DFT results

With r²SCAN+rVV10, we obtain for the (10-1) surface of Ge3 Se4 (space group C2/m) an E_surf of 0.3 J/m^2.

With r²SCAN, we obtain for the (021) surface of Cu1 Ga2 Lu1 (space group Cmcm) an E_surf of 1.2 J/m^2.

With r²SCAN, we obtain for the (10-2) surface of Ba2 Cu1 I1 O2 (space group P21/m) (remark: may be polar) an E_surf of 0.4 J/m^2.

With r²SCAN, we obtain for the (102) surface of GaAlP2 (space group I-42d) an E_surf of 1.0 J/m^2.

With r²SCAN+rVV10, we obtain for the (211) surface of Ba4SiAs4 (space group P-43n) an E_surf of 0.8 J/m^2.

Calculations on the (11-20) surface of cinnabar (mercury sulfide) with r²SCAN+rVV10 yield an E_surf of 0.4 J/m^2.

With r²SCAN+rVV10, we obtain for the (001) surface of Ba8 Bi4 O17 (space group Cm) (remark: may be polar) an E_surf of 1.0 J/m^2.

With r²SCAN+rVV10, we obtain for the (112) surface of Ag1 In1 Se4 Si1 (space group I-4) an E_surf of 0.6 J/m^2.

Calculations on the (211) surface of TmIr (space group Pm-3m) with r²SCAN yield an E_surf of 1.9 J/m^2.

Calculations on the (01-11) surface of Ag1 Bi2 Pt1 (space group P-3m1) with r²SCAN yield an E_surf of 0.6 J/m^2.

Calculations on the (101) surface of Al1 Hg1 In1 S4 (space group I-4) with r²SCAN+rVV10 yield an E_surf of 0.7 J/m^2.

Calculations on the (20-1) surface of C3 N2 Zr8 (space group C2/m) with r²SCAN+rVV10 yield an E_surf of 2.0 J/m^2.